First-principles data

1. indium zinc oxide (amorphous, 1 In per 1 Zn), O atom (bonded to 3 In and 1 Zn; 3.98 Å from the defect) at interstitial H (charge +1; as a hydroxyl; nearest metals Zn at 2.5 Å, Zn at 2.5 Å, In at 2.7 Å, In at 3.0 Å and In at 3.0 Å): r2SCAN (remark: such values missed their lab check; a learned potential made the glass; the sign means little, as η is near 1) electric quadrupole coupling constant C_Q of the O-17 nucleus -1.13 MHz, ηQ 0.92
2. indium zinc oxide (amorphous, 2 In per 1 Zn), O atom (bonded to 2 In and 2 Zn at 2.01 to 2.13 Å), quenched structure 6, no defects: LAK on r2SCAN geometries (remark: such values missed their lab check; a learned potential made the glass) electric quadrupole coupling constant C_Q of the O-17 nucleus -2.07 MHz
3. gallium zinc oxide (amorphous, 1 Ga per 1 Zn), O atom (bonded to 1 Ga and 2 Zn; 1.76 Å from the defect) at an O vacancy (charge +2; the missing O was bonded to 2 Ga and 1 Zn; nearest metals Zn at 2.0 Å, Ga at 2.2 Å, Ga at 2.9 Å, Zn at 3.3 Å and Ga at 3.5 Å): LAK on r2SCAN geometries (remark: such values missed their lab check; a learned potential made the glass) electric quadrupole coupling constant C_Q of the O-17 nucleus 5.70 MHz
4. amorphous In-Ga oxide (In:Ga = 1:2), O atom (bonded to 3 Ga at 1.88 to 1.91 Å), defect-free, quenched sample 4: r2SCAN with semicore states (remark: such values missed their lab check; a learned potential made the glass) electric quadrupole coupling constant C_Q of the O-17 nucleus 6.20 MHz
5. amorphous InGaZnO_x (In/Ga/Zn molar ratio 5/1/6), O atom (bonded to 1 In and 3 Zn; 3.28 Å from the defect) at an O vacancy (charge +2; the missing O was bonded to 1 In, 1 Ga and 2 Zn; nearest metals Zn at 1.9 Å, Zn at 2.2 Å, Ga at 2.4 Å, In at 2.6 Å and Zn at 3.1 Å): HSE06 on r2SCAN geometries (remark: such values missed their lab check; a learned potential made the glass) electric quadrupole coupling constant C_Q of the O-17 nucleus -2.35 MHz
6. amorphous InGaZnO_x (In/Ga/Zn molar ratio 1/3/6), O atom (bonded to 1 In, 1 Ga and 2 Zn; 2.70 Å from the defect) at an O vacancy with one H 2.4 Å away (charge -1; as H on metal; the missing O was bonded to 2 In, 1 Ga and 1 Zn; the metals nearest to the vacant site are In at 1.7 Å, Ga at 1.9 Å, Zn at 2.3 Å, In at 2.6 Å and Zn at 3.4 Å): LAK on r2SCAN geometries (remark: such values missed their lab check; a learned potential made the glass; it may ionize in a larger cell; metals trap two of the electrons, and in HSE06 such forms are almost never as stable as charge +1) electric quadrupole coupling constant C_Q of the O-17 nucleus -2.88 MHz
7. gallium zinc oxide (amorphous, 5 Ga per 1 Zn), O atom (bonded to 3 Ga; 3.03 Å from the defect) at interstitial H (charge -1; as a hydroxyl; nearest metals Ga at 2.3 Å, Ga at 2.4 Å, Ga at 2.6 Å, Zn at 2.7 Å and Ga at 3.1 Å): HSE06 on r2SCAN geometries (remark: such values missed their lab check; a learned potential made the glass; metals trap two of the electrons) electric quadrupole coupling constant C_Q of the O-17 nucleus 5.17 MHz
8. indium zinc oxide (amorphous, 1 In per 3 Zn), O atom (bonded to 1 In and 2 Zn; to 2 In and 2 Zn without the defect; 2.80 Å from the defect) at an O vacancy holding one H (charge -1; as H on metal; the missing O was bonded to 3 In and 1 Zn; nearest metals Zn at 1.8 Å, In at 1.9 Å, Zn at 2.0 Å, In at 2.8 Å and In at 3.7 Å): r2SCAN (remark: such values missed their lab check; a learned potential made the glass; it may ionize in a larger cell; metals trap two of the electrons, and in HSE06 such forms are almost never as stable as charge +1; includes a lasting rearrangement of the glass) electric quadrupole coupling constant C_Q of the O-17 nucleus 3.97 MHz, ηQ 0.20
9. gallium zinc oxide (amorphous, 1 Ga per 2 Zn), O atom (bonded to 1 Ga and 2 Zn; 3.94 Å from the defect) at interstitial H (charge -1; as a hydroxyl; nearest metals Zn at 2.4 Å, Zn at 2.4 Å, Zn at 2.7 Å, Zn at 2.9 Å and Ga at 3.3 Å): LAK on r2SCAN geometries (remark: such values missed their lab check; a learned potential made the glass; metals trap two of the electrons, and in HSE06 such forms are almost never as stable as charge +1; includes a lasting rearrangement of the glass) electric quadrupole coupling constant C_Q of the O-17 nucleus 5.04 MHz
10. amorphous InGaZnO_x (In/Ga/Zn molar ratio 2/1/3), O atom (bonded to 1 In and 2 Zn at 1.83 to 2.08 Å), quenched structure 7, no defects: LAK on r2SCAN geometries (remark: such values missed their lab check; a learned potential made the glass) electric quadrupole coupling constant C_Q of the O-17 nucleus 3.85 MHz
11. amorphous In-Ga-Zn oxide (In:Ga:Zn = 2:3:1), O atom (bonded to 1 In, 2 Ga and 1 Zn; to 1 In and 2 Ga without the defect; 2.62 Å from the defect) at interstitial H (charge -1; as H on metal; nearest metals Ga at 1.7 Å, Zn at 1.8 Å, Ga at 2.7 Å, Ga at 3.1 Å and In at 3.2 Å): LAK on r2SCAN geometries (remark: such values missed their lab check; a learned potential made the glass; usually not the lowest form at this charge) electric quadrupole coupling constant C_Q of the O-17 nucleus 4.02 MHz
12. indium gallium oxide (amorphous, 1 In per 1 Ga), O atom (bonded to 2 In and 2 Ga at 1.97 to 2.21 Å), quenched structure 6, no defects: LAK on r2SCAN geometries (remark: such values missed their lab check; a learned potential made the glass) electric quadrupole coupling constant C_Q of the O-17 nucleus 1.73 MHz
13. indium zinc oxide (amorphous, 5 In per 1 Zn), O atom (of a hydroxyl; neighbours In at 2.14 Å (which has 4 O), In at 2.20 Å (5 O), In at 2.58 Å (6 O); H at 1.002 Å; 1.0 Å from the defect) at an O vacancy holding two H (charge +2; as one H on metal and a hydroxyl; the missing O was bonded to 3 In; nearest metals In at 1.9 Å, In at 2.2 Å, In at 2.7 Å, In at 3.1 Å and In at 3.3 Å): LAK on r2SCAN geometries (remark: such values missed their lab check; a learned potential made the glass) electric quadrupole coupling constant C_Q of the O-17 nucleus -4.05 MHz, ηQ 0.49
14. gallium zinc oxide (amorphous, 2 Ga per 1 Zn), O atom (bonded to 3 Ga and 1 Zn; to 3 Ga without the defect; 2.14 Å from the defect) at an O vacancy (charge +2; the missing O was bonded to 2 Ga and 1 Zn; nearest metals Ga at 1.9 Å, Ga at 2.2 Å, Zn at 2.5 Å, Ga at 3.4 Å and Ga at 3.5 Å): LAK on r2SCAN geometries (remark: such values missed their lab check; a learned potential made the glass) electric quadrupole coupling constant C_Q of the O-17 nucleus 2.29 MHz
15. amorphous InGaZnO_x (In/Ga/Zn molar ratio 1/2/1), O atom (bonded to 2 In, 1 Ga and 1 Zn; 3.73 Å from the defect) at interstitial H (charge -1; as a hydroxyl; nearest metals Ga at 2.3 Å, Ga at 2.3 Å, Zn at 2.8 Å, Zn at 3.0 Å and In at 3.0 Å): r2SCAN (remark: such values missed their lab check; a learned potential made the glass; metals trap two of the electrons, and in HSE06 such forms are almost never as stable as charge +1; includes a lasting rearrangement of the glass) electric quadrupole coupling constant C_Q of the O-17 nucleus -3.37 MHz, ηQ 0.71
16. amorphous form of Ga2O3, O atom (bonded to 3 Ga; 2.82 Å from the defect) at an O vacancy with one H 3.0 Å away (charge -1; as H on metal; the missing O was bonded to 3 Ga; the metals nearest to the vacant site are Ga at 1.5 Å, Ga at 1.8 Å, Ga at 2.3 Å, Ga at 3.2 Å and Ga at 3.5 Å): r2SCAN (remark: such values missed their lab check; a learned potential made the glass; metals trap two of the electrons) electric quadrupole coupling constant C_Q of the O-17 nucleus 5.81 MHz, ηQ 0.45
17. amorphous InGaZnO_x (In/Ga/Zn molar ratio 3/1/1), O atom (bonded to 1 In and 2 Ga at 1.84 to 2.13 Å), quenched structure 6, no defects: r2SCAN with semicore states (remark: such values missed their lab check; a learned potential made the glass) electric quadrupole coupling constant C_Q of the O-17 nucleus 5.55 MHz
18. indium gallium oxide (amorphous, 2 In per 1 Ga), O atom (bonded to 2 In and 1 Ga; 2.87 Å from the defect) at an O vacancy (charge +2; the missing O was bonded to 3 In; nearest metals In at 2.3 Å, In at 2.6 Å, Ga at 2.9 Å, In at 3.3 Å and Ga at 3.4 Å): r2SCAN (remark: such values missed their lab check; a learned potential made the glass) electric quadrupole coupling constant C_Q of the O-17 nucleus 4.56 MHz, ηQ 0.76
19. indium zinc oxide (amorphous, 1 In per 2 Zn), O atom (neighbours Zn at 1.93 Å (which has 4 O), Zn at 1.96 Å (4 O), In at 2.16 Å (6 O), Zn at 2.28 Å (5 O); 3.98 Å from the defect) at an O vacancy (charge 0; the missing O was bonded to 1 In and 3 Zn; nearest metals Zn at 1.5 Å, Zn at 1.7 Å, Zn at 1.8 Å, In at 2.8 Å and In at 2.9 Å): HSE06 on r2SCAN geometries (remark: such values missed their lab check; a learned potential made the glass) electric quadrupole coupling constant C_Q of the O-17 nucleus 2.07 MHz, ηQ 0.28
20. indium gallium oxide (amorphous, 3 In per 1 Ga), O atom (bonded to 3 In; 2.69 Å from the defect) at interstitial H (charge -1; as H on metal; nearest metals In at 1.7 Å, In at 2.0 Å, In at 3.0 Å, In at 3.3 Å and In at 3.4 Å): LAK on r2SCAN geometries (remark: such values missed their lab check; a learned potential made the glass; usually not the lowest form at this charge) electric quadrupole coupling constant C_Q of the O-17 nucleus 4.47 MHz
21. amorphous In-Ga-Zn oxide (In:Ga:Zn = 1:4:1), O atom (bonded to 1 In, 1 Ga and 1 Zn; 3.33 Å from the defect) at an O vacancy holding one H (charge +1; as H on metal; the missing O was bonded to 1 In and 2 Ga; nearest metals Ga at 2.1 Å, In at 2.5 Å, Ga at 2.6 Å, Ga at 3.2 Å and Ga at 3.4 Å): r2SCAN (remark: such values missed their lab check; a learned potential made the glass) electric quadrupole coupling constant C_Q of the O-17 nucleus -4.07 MHz, ηQ 0.77
22. non-crystalline InGaZnO4 formed by cooling at 270 kelvin per picosecond, O atom (bonded to 1 In, 2 Ga and 1 Zn; 3.34 Å from the defect) at an O vacancy with one H 2.7 Å away (charge -1; as H on metal; the missing O was bonded to 1 In, 1 Ga and 1 Zn; the metals nearest to the vacant site are In at 1.3 Å, Ga at 1.6 Å, Zn at 2.7 Å, In at 3.1 Å and Ga at 3.4 Å): HSE06 on r2SCAN geometries (remark: such values missed their lab check; a learned potential made the glass; metals trap two of the electrons, and in HSE06 such forms are almost never as stable as charge +1) electric quadrupole coupling constant C_Q of the O-17 nucleus -1.62 MHz
23. amorphous InGaZnO_x (In/Ga/Zn molar ratio 1/1/4), O atom (bonded to 1 Ga and 3 Zn; 3.67 Å from the defect) at interstitial H (charge -1; as a hydroxyl; nearest metals Zn at 2.3 Å, Zn at 2.5 Å, Zn at 2.5 Å, Zn at 2.6 Å and Zn at 2.9 Å): r2SCAN (remark: such values missed their lab check; a learned potential made the glass; metals trap two of the electrons, and in HSE06 such forms are almost never as stable as charge +1; includes a lasting rearrangement of the glass) electric quadrupole coupling constant C_Q of the O-17 nucleus -1.92 MHz, ηQ 0.29
24. amorphous In-Ga-Zn oxide (In:Ga:Zn = 3:2:1), O atom (bonded to 1 In, 2 Ga and 1 Zn at 1.98 to 2.15 Å), defect-free, quenched sample 6: LAK on r2SCAN geometries (remark: such values missed their lab check; a learned potential made the glass) electric quadrupole coupling constant C_Q of the O-17 nucleus 1.94 MHz